α-cristobalite SiO$_2$(101) surface with 4.9 single silanol groups per nm², C atom (in C8H21HfO4; bonded to 2 H, O and C; C-O 1.45 Å, C-C 1.51 Å) of reacted Hf(OEt)4 (turned into C8H21HfO4 (with H from the slab, on O)), surface coverage 0.61 nm⁻² by PBEsol ΔSCF on r2SCAN+rVV10 geometries (remark: not checked against measurements; other products may be lower) => core-level C 1s binding-energy shift (relative to C bonded to 2 H, O and C in gaseous Hf(OEt)4) 0.14 eV